## gaseous TaCl4(NiPr2), name: tetrachloro(diisopropylamido)tantalum
B2GP-PLYP-D3(BJ)//ωB97X-D3(BJ) results
remark: not checked against measurements; the ion is at best metastable
AIE: 8.30 eV

## gaseous YH(OiPr), name: hydrido(isopropoxo)yttrium
ωB97M-V//ωB97X-D3(BJ) results
remark: not checked against measurements
AIE: 5.59 eV

## gaseous Hf(NMe2)2(OAc), name: (acetato)bis(dimethylamido)hafnium
ωB97M-V//ωB97X-D3(BJ) results
remark: not checked against measurements
AIE: 4.83 eV

## gaseous Nb(tBu)Cl3, name: (tert-butyl)trichloroniobium
ωB97M-V//ωB97X-D3(BJ) results
remark: not checked against measurements
AIE: 7.19 eV

## gaseous Si(allyl)(OMe)3, name: (allyl)trimethoxysilane
r²SCAN-D4//ωB97X-D3(BJ) results
remark: not checked against measurements
AIE: 7.97 eV

## gaseous AsCl2(NiPr2), name: dichloro(diisopropylamino)arsine
ωB97M-V//ωB97X-D3(BJ) results
remark: not checked against measurements; the ion is at best metastable
AIE: 8.00 eV

## gaseous Cr(CO)5(NH3), name: amminepentacarbonylchromium
ωB97M-V//ωB97X-D3(BJ) results
remark: not checked against measurements; far from the other functionals; the double hybrid and the other functionals disagree
AIE: 6.80 eV

## gaseous MnCp(CO)(SMe2), name: carbonyl(cyclopentadienyl)(dimethyl sulfide)manganese
ωB97M-V//ωB97X-D3(BJ) results
remark: not checked against measurements; a ground state's spin is unsure
AIE: 5.46 eV

## gaseous GeCl3(NiPr2), name: trichloro(diisopropylamino)germane
ωB97M-V//ωB97X-D3(BJ) results
remark: not checked against measurements; the ion is at best metastable
AIE: 8.11 eV

## gaseous CoCp(vtms), name: (cyclopentadienyl)(vinyltrimethylsilane)cobalt
ωB97M-V//ωB97X-D3(BJ) results
remark: not checked against measurements; a ground state's spin is unsure
AIE: 6.46 eV

## gaseous La(NCO)2, name: bis(isocyanato)lanthanum
ωB97M-V//ωB97X-D3(BJ) results
remark: not checked against measurements
AIE: 5.66 eV

## gaseous GeCl3(OSiH3), name: trichloro(siloxy)germane
CCSD(T)//ωB97X-D3(BJ) results
remark: not checked against measurements; the ion is at best metastable
AIE: 10.60 eV

## gaseous Zr(OMe)3(OMe2), name: (dimethyl ether)trimethoxozirconium
ωB97M-V//ωB97X-D3(BJ) results
remark: not checked against measurements
AIE: 4.22 eV

## gaseous TeCl(NMe2), name: chloro(dimethylamido)tellurium
B2GP-PLYP-D3(BJ)//ωB97X-D3(BJ) results
remark: not checked against measurements; the ion is at best metastable
AIE: 7.81 eV

## gaseous Cu(dmae)2, name: bis(2-dimethylaminoethoxo)copper
ωB97M-V//ωB97X-D3(BJ) results
remark: not checked against measurements
AIE: 6.78 eV
adiabatic EA (anion rearranges during geometry optimization): 0.92 eV

## gaseous NbCl4(OtBu), name: (tert-butoxo)tetrachloroniobium
ωB97M-V//ωB97X-D3(BJ) results
remark: not checked against measurements; the ion is at best metastable
AIE: 9.45 eV